Crystal  Symmetry  System  Theory  Result
ScRhGaAl₄  P4/mmm  -  HSE06 hybrid DFT  lowest zone-centre optic mode frequency (negative when imaginary) 132.8 cm-1
Sn₄Cd₂SeTe₅  P3m1  at the lattice parameters of Sn₄Ge₂SeTe₅  DFT (PBEsol)  lowest zone-centre optic mode frequency (negative when imaginary) 24.62 cm-1
SnGeSi  P3m1  +2% biaxial strain parallel to (0001), zero out-of-plane strain  GFN1-xTB (tight binding)  lowest zone-centre optic mode frequency (negative when imaginary) 34.84 cm-1
CsRbBr₂F₂  I4mm  -  r2SCAN meta-GGA  lowest zone-centre optic mode frequency (negative when imaginary) 36.01 cm-1; one-third of the trace of the high-frequency dielectric tensor 2.716; directionally averaged long-wavelength refractive index 1.648; birefringence (n_e − n_o) 0.400